DFT results

1. 350 °C-annealed GeO2 with a SnO2 content of 45% and aluminum doping of 10^15.6 cm⁻³ (growth conditions: 700 °C, anion share 0.9, 10^0 bar hydrogen): VASP (PBEsol with hybrid band edges) (remark: hydrogen from H2 or its compound with the anion, whichever gives it the lower chemical potential) acceptor level 0.632 eV
2. Cu2O, doped with 10^16.6 cm⁻³ Li, grown at 750 °C with anion share 0.8: HSE06 defect energies with PBEsol corrections acceptor level 0.145 eV, log10 of the compensating charge per cm³ 12.73